rhombohedral CrBr₃, -1.5% uniaxial strain along [1-100], other dimensions held / rev-vdW-DF2 / mean NN distance 2.496 Å / shortest center-to-vertex distance in the Br coordination polyhedron 2.495 Å / longest center-to-vertex distance in the Br coordination polyhedron 2.504 Å
ZrVSi [#129], +4.5% shear strain between [001] and [100] / GGA-PBE / mean NN distance 2.585 Å / shortest center-to-vertex distance in the V coordination polyhedron 2.522 Å / longest center-to-vertex distance in the V coordination polyhedron 2.623 Å
Na₂MnCl₄ [#55], +3% uniaxial strain along [001], other dimensions held / GGA-PBE / mean NN distance 2.636 Å / shortest center-to-vertex distance in the Mn coordination polyhedron 2.487 Å / longest center-to-vertex distance in the Mn coordination polyhedron 2.635 Å
Hg₂SeTe [#160], on the lattice of Cd2SeTe / GGA-PBEsol / mean NN distance 2.683 Å / ⟨d⟩ from the Hg site to its 4 NNs 2.727 Å
ScSnSbS₄, atomically thin sheet / GGA-PBEsol / mean NN distance 2.658 Å / thickness excluding van der Waals radii 9.546 Å / lattice parameter a 3.840 Å / mean first-shell distance ⟨R⟩ for the S site 2.737 Å
WTiO₄ [#65], +2.25% uniaxial strain along [001], other dimensions held / LDA / mean NN distance 1.966 Å / shortest center-to-vertex distance in the W coordination polyhedron 1.950 Å / longest center-to-vertex distance in the W coordination polyhedron 2.010 Å
LaTi₂TaO₈ [#119], on the lattice of LaSi2TaO8 / GGA-PBEsol / mean NN distance 1.825 Å / ⟨d⟩ from the Ti site to its 4 NNs 1.764 Å
Sr₂HfTiO₆ [#87], on the lattice of Sr2HfZrO6 / GGA-PBEsol / mean NN distance 2.155 Å / ⟨d⟩ from the Ti site to its 6 NNs 2.007 Å
Sc₂GaAlO₆ [#8], on the lattice of In2GaAlO6 / GGA-PBEsol / mean NN distance 1.953 Å / mean first-shell distance ⟨R⟩ for the Sc site 2.093 Å
TiPdGe₂ [#31], +3.38% shear strain between [001] and [100] / GGA-PBEsol / mean NN distance 2.555 Å / shortest center-to-vertex distance in the Ti coordination polyhedron 2.599 Å / longest center-to-vertex distance in the Ti coordination polyhedron 2.694 Å
TaSi₂C₃ [#44], +3% biaxial strain in the (001) plane, other dimensions held / rev-vdW-DF2 / mean NN distance 1.856 Å / shortest center-to-vertex distance in the C coordination polyhedron 1.682 Å / longest center-to-vertex distance in the C coordination polyhedron 1.844 Å
HfSe2, sheet, +2.4% uniaxial strain in its plane, at right angles to a shortest lattice vector / LDA / mean NN distance 2.637 Å / thickness excluding van der Waals radii 3.088 Å / shortest center-to-vertex distance in the Se coordination polyhedron 2.637 Å / longest center-to-vertex distance in the Se coordination polyhedron 2.656 Å / in-plane lateral strain -0.419 %
CdPbS₂ [#160], on the lattice of CdHgS2 / GGA-PBE / mean NN distance 2.531 Å / ⟨d⟩ from the Pb site to its 4 NNs 2.720 Å
Ni₃In₂ [#166], +3.6% shear strain between [11-20] and [1-100] / GGA-PBE / mean NN distance 2.593 Å / shortest center-to-vertex distance in the In coordination polyhedron 2.608 Å / longest center-to-vertex distance in the In coordination polyhedron 2.731 Å
TaNbC₂ [#187], on the lattice of TaNbN2 / GGA-PBE / mean NN distance 2.201 Å / ⟨d⟩ from the C site to its 6 NNs 2.231 Å
NiCo₂Si₃ [#123], on the lattice of RuCo2Si3 / GGA-PBEsol / mean NN distance 2.428 Å / ⟨d⟩ from the Ni site to its 14 NNs 2.610 Å
InGaNSb [#8], on the lattice of InAlNSb / rVV10 / mean NN distance 2.227 Å / mean first-shell distance ⟨R⟩ for the Ga site 1.961 Å
CdHgSe₂ [#115], on the lattice of ZnHgSe2 / LDA / mean NN distance 2.517 Å / ⟨d⟩ from the Cd site to its 4 NNs 2.511 Å
Ga₂SeS, atomically thin sheet, +2% uniaxial strain along a shortest lattice vector / GGA-PBE / mean NN distance 2.435 Å / thickness excluding van der Waals radii 4.724 Å / shortest center-to-vertex distance in the Se coordination polyhedron 2.476 Å / longest center-to-vertex distance in the Se coordination polyhedron 2.488 Å / in-plane lateral strain -0.484 %
SnBiSbTe₄, atomically thin sheet, +3% uniaxial strain in its plane, at right angles to a shortest lattice vector / GGA-PBE / mean NN distance 3.108 Å / thickness excluding van der Waals radii 11.10 Å / shortest center-to-vertex distance in the Bi coordination polyhedron 3.078 Å / longest center-to-vertex distance in the Bi coordination polyhedron 3.307 Å / in-plane lateral strain -0.644 %
SrS [#225], on the lattice of CaS / GGA-PBEsol / mean NN distance 2.819 Å / ⟨d⟩ from the Sr site to its 6 NNs 2.819 Å
Y₅Si₃C [#193], +3.6% uniaxial strain along [1-100], other dimensions held / GGA-PBE / mean NN distance 2.785 Å / shortest center-to-vertex distance in the Si coordination polyhedron 3.004 Å / longest center-to-vertex distance in the Si coordination polyhedron 3.238 Å
La₃AlN [#221], on the lattice of Er3AlN / GGA-PBEsol / mean NN distance 2.555 Å / ⟨d⟩ from the La site to its 2 NNs 2.360 Å
Fe₃CoB₄ [#6], -3.6% uniaxial strain along [010], other dimensions held / GGA-PBEsol / mean NN distance 1.918 Å / shortest center-to-vertex distance in the B coordination polyhedron 1.762 Å / longest center-to-vertex distance in the B coordination polyhedron 1.768 Å
VMoC2 [P4/mmm], on the lattice of TaMoC2 / GGA-PBE / mean NN distance 2.213 Å / ⟨d⟩ from the V site to its 6 NNs 2.213 Å
W₃GeSi₅ [#44], +2.25% shear strain between [100] and [001] / GGA-PBE / mean NN distance 2.600 Å / shortest center-to-vertex distance in the Ge coordination polyhedron 2.652 Å / longest center-to-vertex distance in the Ge coordination polyhedron 2.714 Å
YCl, sheet, -1.2% biaxial strain in its plane / GGA-PBEsol / mean NN distance 2.736 Å / thickness excluding van der Waals radii 6.370 Å / shortest center-to-vertex distance in the Cl coordination polyhedron 2.736 Å / longest center-to-vertex distance in the Cl coordination polyhedron 2.736 Å
ScTe3, sheet / r²SCAN / mean NN distance 2.802 Å / thickness excluding van der Waals radii 7.154 Å / lattice parameter a 3.760 Å / unit-cell parameter b 6.078 Å / ⟨d⟩ from the Sc site to its 8 NNs 3.045 Å
3C-SiC [F-43m], +3% uniaxial strain along [110], other dimensions held / GGA-PBEsol / mean NN distance 1.894 Å / shortest center-to-vertex distance in the C coordination polyhedron 1.894 Å / longest center-to-vertex distance in the C coordination polyhedron 1.919 Å
MnP-type NiSi [Pnma], +6.75% shear strain between [010] and [100] / LDA / mean NN distance 2.240 Å / shortest center-to-vertex distance in the Si coordination polyhedron 2.240 Å / longest center-to-vertex distance in the Si coordination polyhedron 2.700 Å
HfGe₃O₈ [#38], on the lattice of HfZr3O8 / GGA-PBEsol / mean NN distance 1.925 Å / ⟨d⟩ from the Ge site to its 4 NNs 1.941 Å
ScAl3O6 [P-3m1], -3% biaxial strain in the (0001) plane, other dimensions held / GGA-PBEsol / mean NN distance 1.858 Å / shortest center-to-vertex distance in the Al coordination polyhedron 1.745 Å / longest center-to-vertex distance in the Al coordination polyhedron 1.971 Å